DFT results

Compound & Space group & System & Theory & Result \\
\hline
CuSiP2 & I-42d & spin-orbit: if heavy & r²SCAN & α²F-weighted log-average phonon energy from r2SCAN, including any correction for SOC 15.6 meV; clean-limit λ_L (r2SCAN, SOC-corrected where applicable) 64 nm; ξ_clean (r²SCAN, incl. spin-orbit coupling correction, if any) 93 nm; relative width of the superconducting gap distribution on the Fermi surface in r2SCAN, with any spin-orbit coupling correction 34 %; electron–phonon coupling constant times mean square phonon energy (r2SCAN, including any spin–orbit correction) 496 meV² \\
Nb₄CoGe & P4/mcc & spin-orbit: if heavy & r²SCAN & α²F-weighted log-average phonon energy from r2SCAN, including any correction for SOC 17.9 meV; clean-limit λ_L (r2SCAN, SOC-corrected where applicable) 111 nm; ξ_clean (r²SCAN, incl. spin-orbit coupling correction, if any) 46 nm; relative width of the superconducting gap distribution on the Fermi surface in r2SCAN, with any spin-orbit coupling correction 37 %; electron–phonon coupling constant times mean square phonon energy (r2SCAN, including any spin–orbit correction) 244 meV²; thermodynamic critical field H_c at 0 K 50 mT \\
Li₂PdCuH₆ & Fm-3m & spin-orbit: if heavy & r²SCAN & α²F-weighted log-average phonon energy from r2SCAN, including any correction for SOC 56.4 meV; clean-limit λ_L (r2SCAN, SOC-corrected where applicable) 44 nm; ξ_clean (r²SCAN, incl. spin-orbit coupling correction, if any) 27 nm; relative width of the superconducting gap distribution on the Fermi surface in r2SCAN, with any spin-orbit coupling correction 23 %; electron–phonon coupling constant times mean square phonon energy (r2SCAN, including any spin–orbit correction) 7809 meV² \\
Ti₂Nb₂C₃N & R-3m & spin-orbit: if heavy & r²SCAN & α²F-weighted log-average phonon energy from r2SCAN, including any correction for SOC 32.5 meV; clean-limit λ_L (r2SCAN, SOC-corrected where applicable) 44 nm; ξ_clean (r²SCAN, incl. spin-orbit coupling correction, if any) 59 nm; relative width of the superconducting gap distribution on the Fermi surface in r2SCAN, with any spin-orbit coupling correction 32 %; electron–phonon coupling constant times mean square phonon energy (r2SCAN, including any spin–orbit correction) 1290 meV² \\